First-principles data

RS-DDH run on KCuS [Pnma, #62], Cd substitutional on Cu (CdCu), 1 of 8 replaced finished: computed largest energy gap near the Fermi level = 1.727 eV, computed energy separation between the highest filled and lowest empty states = 1.429 eV, total magnetic moment per cell = 1 μB, max. atomic spin moment ms = 0.162 μB
HISS run on MgCdZn2O4 [I-4, #82] finished: computed largest energy gap near the Fermi level = 3.387 eV, computed energy separation between the highest filled and lowest empty states = 3.387 eV
v2-sregTM run on RhNbO4(001) [P2/c, #13], 12.8 Å thick finished: electron affinity χ = 5.47 eV
DFT (LDA) run on MgCr6P4 [P-6m2], neutral P vacancy (9-fold site), 33-atom cell finished: near-Fermi-level density of states (DOS, window half-width ≈ 0.4 eV) = 1.047 states/eV per atom, total magnetic moment per cell = 0.004 μB, max. atomic spin moment ms = 0.001 μB
r2SCAN+D3(BJ) run on HfSiO4 [I41/amd], Rh substituting for Hf, 1 in 8 finished: total magnetic moment per cell = 1 μB, max. atomic spin moment ms = 0.552 μB
DFT-HSE06 run on KGdPdO3(100) [C2/m, #12], 18.8 Å thick finished: electron affinity χ = 1.78 eV
r2SCAN+SOC run on Au7GaSn2Sb2 [I4/mmm, #139], neutral Sn-on-Au antisite defect (SnAu) (6-fold site), 24-site supercell finished: near-Fermi-level density of states (DOS, window half-width ≈ 0.4 eV) = 0.413 states/eV per atom
N12 run on Sc2CrIr5B2 [P4/mbm, #127] finished: near-Fermi-level density of states (DOS, window half-width ≈ 0.4 eV) = 0.501 states/eV per atom, degree of spin polarisation around EF = 60.98 %, max. atomic spin moment ms = 2.381 μB
AM05 run on Na2HgBr4 [Cmmm, #65], neutral vacancy on the Hg sublattice (VHg), 28-atom supercell, referenced to the pure elements (remark: doubtful: it includes the strain energy of another functional's geometry) finished: E_f = 3.14 eV
SevenNet-l3i5 (machine-learned potential) run on Co3Si [P6_3/mmc, #194], Ag substitutional on Co (AgCo), 1 of 18 replaced finished: energy of substitution = 1.94 eV
r2SCAN-L run on Ag3Zn4Al2 [C2/m, #12], Pt substitutional on Ag (PtAg) (next to 2 Ag, 4 Al and 6 Zn), 1 of 12 replaced (remark: doubtful: it includes the strain energy of another functional's geometry) finished: energy of substitution = -1.70 eV
DFT (LDA) run on YZr4N4 [I4/m] finished: computed energy gap = 0.00 eV
DFT-PBEsol run on ZrZn3 [Pm-3m, #221], W substitutional on Zr (WZr), 1 of 8 replaced finished: energy of substitution = 1.35 eV
PET-OMAD-S (machine-learned potential) run on LaIrZn(001) [Pnma, #62], 12.3 Å thick finished: specific surface energy = 1.29 J/m2
DFT-PBEsol run on indium(001) [P4_132, #213], 6.0 Å thick finished: WF = 4.01 eV [measured: In (I4/mmm): work function 4.2 eV]
MACE-MPA-0+D3(BJ) (machine-learned potential) run on GaAlSeS [P-3m1, #164], 2D form, number of layers: 4 finished: cleavage energy = 0.37 J/m2
DFT-PBEsol run on NiCu2Sn4(010) [C2/m, #12], 10.3 Å thick finished: specific surface energy = 0.95 J/m2
DFT-HSE06 run on CaRu2O6 [P-31m], (11-20) surface, 5.2 Å film (remark: doubtful: it includes the strain energy of another functional's geometry) finished: specific surface energy = 0.29 J/m2
DFT-r2SCAN run on Fe6Ga [R-3m], (0001) surface, 11.4 Å film finished: near-Fermi-level density of states (DOS, window half-width ≈ 0.2 eV) = 0.519 states/eV per atom, degree of spin polarisation around EF = -32.83 %, max. atomic spin moment ms = 3.216 μB
PET-OMat-S (machine-learned potential) run on ZrRhAs [F-43m, #216] (remark: without LO-TO splitting) finished: highest Γ-point phonon frequency = 216 cm-1
DFT-r2SCAN run on CaLa2In [P4/mmm, #123], neutral La-on-In antisite defect (LaIn), 32-atom supercell, referenced to the pure elements finished: E_f = 2.49 eV
LDA+U run on Ga2Al5P7 [Imm2], Ni substituting for Ga, 1 in 4 (remark: doubtful: the moment doesn't fit the electron count, so bands are partly filled on this k-mesh) finished: total magnetic moment per cell = 1.666 μB, max. atomic spin moment ms = 1.021 μB
SevenNet-0 (machine-learned potential) run on Si5C [Cmc21], O substituting for C, 1 in 6 finished: energy of substitution = -2.98 eV
vdW-DF3-opt1 run on Cs2BiF6(10-10) [P-3m1, #164], 22.4 Å thick finished: WF = 5.28 eV